{"formula": "amorphous Ga-Zn oxide (Ga:Zn = 1:2)", "case": "O atom (neighbours Ga at 1.85 Å (which has 4 O), Zn at 1.92 Å (4 O), Zn at 1.94 Å (4 O)), defect-free, quenched sample 1, 1 eV broadening, energy scale calibrated to ZnO's measured peak", "xc": "r2SCAN with half a core hole", "remark": "such values missed their lab check; a learned potential made the glass", "oxygen K-edge XAS onset (0.25 Mb cross-section threshold) [eV]": 532.08, "center of gravity of the O K-edge absorption from 528 to 548 eV [eV]": 539.07, "X-ray absorption peak energy Ep (O K edge, 1st of 3 peaks) [eV]": 536.2, "energy of the 2nd of 3 maxima in the oxygen K-edge X-ray absorption spectrum [eV]": 537.9, "O K-edge XANES peak position (peak 3 of 3) [eV]": 541.7}
{"formula": "a-InGaO (In:Ga = 1:5)", "case": "O atom (neighbours Ga at 1.89 Å (which has 4 O), Ga at 1.92 Å (4 O), In at 2.25 Å (5 O), In at 2.53 Å (5 O); 2.51 Å from the defect) at an O vacancy (charge +2; the missing O was bonded to 1 In and 3 Ga; nearest metals In at 2.0 Å, Ga at 2.2 Å, Ga at 2.4 Å, Ga at 2.8 Å and Ga at 3.3 Å), broadening = 1 eV, energy calibrated to expt. ZnO peak", "xc": "LAK with a full core hole on r2SCAN geometries", "remark": "such values missed their lab check; a learned potential made the glass; includes a lasting rearrangement of the glass", "oxygen K-edge XAS onset (0.25 Mb cross-section threshold) [eV]": 532.27, "center of gravity of the O K-edge absorption from 528 to 548 eV [eV]": 538.39, "X-ray absorption peak energy Ep (O K edge, 1st of 3 peaks) [eV]": 533.3, "energy of the 2nd of 3 maxima in the oxygen K-edge X-ray absorption spectrum [eV]": 537.2, "O K-edge XANES peak position (peak 3 of 3) [eV]": 540.2}
{"formula": "amorphous 2:1:3 indium-gallium-zinc oxide", "case": "O atom (neighbours Zn at 1.94 Å (which has 4 O), Ga at 2.01 Å (5 O), Zn at 2.12 Å (4 O), In at 2.33 Å (6 O); 3.14 Å from the defect) at an O vacancy (charge +2; the missing O was bonded to 2 Ga and 2 Zn; nearest metals Ga at 1.9 Å, Zn at 2.4 Å, Ga at 2.4 Å, Zn at 2.5 Å and Zn at 3.6 Å), broadening = 1 eV, energy calibrated to expt. ZnO peak", "xc": "r2SCAN with half a core hole", "remark": "such values missed their lab check; a learned potential made the glass; includes a lasting rearrangement of the glass", "oxygen K-edge XAS onset (0.25 Mb cross-section threshold) [eV]": 531.74, "center of gravity of the O K-edge absorption from 528 to 548 eV [eV]": 538.40, "X-ray absorption peak energy Ep (O K edge, 1st of 3 peaks) [eV]": 533.9, "energy of the 2nd of 3 maxima in the oxygen K-edge X-ray absorption spectrum [eV]": 539.2, "O K-edge XANES peak position (peak 3 of 3) [eV]": 543.9}
{"formula": "a-InGaO (In:Ga = 2:1)", "case": "O atom (neighbours In at 2.16 Å (which has 5 O), In at 2.21 Å (6 O), In at 2.22 Å (6 O), In at 2.31 Å (5 O)), no defects, quench #3, broadening = 1 eV, energy calibrated to expt. ZnO peak", "xc": "r2SCAN with a full core hole", "remark": "such values missed their lab check; a learned potential made the glass", "oxygen K-edge XAS onset (0.25 Mb cross-section threshold) [eV]": 531.58, "center of gravity of the O K-edge absorption from 528 to 548 eV [eV]": 538.08, "X-ray absorption peak energy Ep (O K edge, 1st of 3 peaks) [eV]": 533.1, "energy of the 2nd of 3 maxima in the oxygen K-edge X-ray absorption spectrum [eV]": 538.0, "O K-edge XANES peak position (peak 3 of 3) [eV]": 546.5}